AuSn2 in Pbca, (001) surface, 17.7 Å film | PBEsol | work function Φ 4.32 eV